First-principles data

bare W(110) slab, tetrakis(dimethylamido)hafnium adsorbed on a full inhibitor layer of (tert-butyl)(dimethylamino)dimethylsilane (bound by SiMe2(tBu)(NMe2) → SiC8H20N* + ½ H2; 2.0 per nm²), surface cell area 1.48 nm², p = 10 Pa | transition-state theory on optB88-vdW//r²SCAN+rVV10 (remark: not checked against measurements; with estimated vibrations) | log10 of the equilibrium fractional coverage by the intact molecule, ignoring reactions (250 °C): -6.9
TiN(111), with a full layer of O in the places of the next N, and H on one O in three, carrying the product of O-H* + Ru(EtCp)2 → O-Ru(EtCp)* + EtCpH, H2 adsorbed, surface cell area 0.93 nm², p = 10 Pa | transition-state theory on r²SCAN+rVV10 (remark: not checked against measurements; the precursor's own reaction is doubtful; the reference surface relaxed to a lower form) | log10 of the equilibrium fractional coverage by the intact molecule, ignoring reactions (250 °C): -7.3
bare Cu(111) slab, reaction Hf(NMe2)4 → Hf(NMe2)3* + NMe2* (Hf(NMe2)4 = tetrakis(dimethylamido)hafnium) at a full inhibitor layer of butanoic acid (bound by nPrCOOH → C4H7O2* + ½ H2; 6.1 per nm²), surface cell area 1.48 nm², p = 10 Pa | transition-state theory on optB88-vdW//r²SCAN+rVV10 (remark: not checked against measurements; a lower path may exist; a structure isn't fully relaxed; from a constrained structure, not a true saddle; the final products' energy is unknown; the inhibitors move aside, over an unknown barrier; with estimated vibrations) | log10 of the net rate per site in s⁻¹, ignoring competing reactions (150 °C): -71.2 | log10 of the net rate per site in s⁻¹, ignoring competing reactions (250 °C): -58.6 | log10 of the net rate per site in s⁻¹, ignoring competing reactions (350 °C): -50.1
OH-terminated amorphous SiO2 (4.1 OH nm⁻²), reaction O-[C3H9Si]* + Cu(dmap)2 → O-Cu(dmap)* + [C3H9Si]dmap (Cu(dmap)2 = bis(1-dimethylamino-2-propoxo)copper) at a full inhibitor layer of (dimethylamino)trimethylsilane (bound by SiMe3(NMe2) + H* → SiC3H9* + C2H7N; 2.8 per nm²), in-plane cell area 1.45 nm² | HSE06-D3(BJ)//r²SCAN+rVV10 (remark: not checked against measurements; an unconfirmed saddle; crowded by its periodic images; one patch of a glass that a learned potential made; the slab has a lower form) | activation barrier (from the adsorbed state): 2.51 eV
amorphous HfO2 with 6.7 OH per nm², reaction O-H* + Hf(NMe2)4 → O-Hf(NMe2)3* + HNMe2 (Hf(NMe2)4 = tetrakis(dimethylamido)hafnium) at a full inhibitor layer of (3-aminopropyl)triethoxysilane (bound by APTES + H* → SiC7H18NO2* + C2H6O; 1.7 per nm²), less one molecule per cell,, 1.19 nm² cell, gas at 10 Pa | transition-state theory on r²SCAN+rVV10 (remark: not checked against measurements; one patch of a glass that a learned potential made; the reference layer relaxed to a lower form; with estimated vibrations) | Arrhenius activation energy of the reaction from the adsorbed state (250 °C): 0.35 eV | log10 of the prefactor of the reaction from the adsorbed state in s⁻¹ (250 °C): 13.1 | log10 of the rate constant of the reaction from the adsorbed state in s⁻¹ (250 °C): 9.7 | log10 of the reverse rate constant in s⁻¹ (250 °C): 8.4 | log10 of the reaction probability per collision (250 °C): 0.0
a-Si2N2O with mixed termination (1.7 NH2 + 3.4 OH + 3.4 NH per nm²), reaction N-H* + Ru(PhEt)(Et-chd) → N-Ru(Et-chd)(PhEt·H)* (Ru(PhEt)(Et-chd) = (1-ethyl-1,4-cyclohexadiene)(ethylbenzene)ruthenium), in-plane cell area 1.18 nm² | r²SCAN+rVV10 (remark: its edge-sharing tetrahedra may be unusually reactive; one patch of a glass that a learned potential made; the slab has a lower form) | length of the new H-C bond in the product: 1.19 Å | length of the new Ru-N bond in the product: 2.23 Å
bare Ru(0001) slab, reaction Ru(EtCp)(dmpd) → C14H19Ru* + H* (by C-H scission; Ru(EtCp)(dmpd) = (2,4-dimethylpentadienyl)(ethylcyclopentadienyl)ruthenium) at a full inhibitor layer of ethanol (bound by EtOH → C2H5O* + ½ H2; 5.7 per nm²), in-plane cell area 1.57 nm² | r²SCAN+rVV10 (remark: not checked against measurements; the inhibitors move aside, over an unknown barrier) | reaction energy (from the separated reactants to the adsorbed products): 0.60 eV
hydroxylated monoclinic ZrO2(-111), with 4.5 bridging OH per nm², carrying the product of O-H* + Ru(cymene)(chd) → O-Ru(cymene)(chd·H)*, reaction Ru(cymene)(chd·H)* + H2 → RuH(cymene)(chd·H)* + H* (with that H on an atom that held the fragment), in-plane cell area 1.33 nm² | r²SCAN+rVV10 (remark: not checked against measurements; a lower path may exist) | activation barrier (from the adsorbed state): 0.84 eV | transition-state energy (relative to the separated reactants): 0.71 eV
bare Mo(110) slab, reaction MoF6 → MoF4* + F* + F* at a full inhibitor layer of butanal (bound by butanal → C4H7O* + ½ H2; 5.9 per nm²), less one molecule per cell,, surface cell area 1.54 nm², p = 10 Pa | transition-state theory on optB88-vdW//r²SCAN+rVV10 (remark: not checked against measurements; from a constrained structure, not a true saddle; the adsorbed precursor is ionized, so this holds only at about one per cell; the inhibitors move aside, over an unknown barrier; the rate leaves out the wait in a deeper state, so may be far too fast; the top may be a constrained point on the way into the layer; with estimated vibrations) | Arrhenius activation energy of the reaction from the adsorbed state (400 °C): 0.70 eV | log10 of the rate constant of the reaction from the adsorbed state in s⁻¹ (400 °C): 7.0